DFT results

Compound	Space group	Functional	Energy relative to the P3121 structure [meV/atom]
Te	Pm-3m	PET-OMAD-S (machine-learned potential)	1.43